Computed values

Compound & Space group & Functional & Remark & Top optical phonon [cm⁻¹] \\
\hline
PtZnIn & F-43m & PBEsol & without LO-TO splitting & 162 \\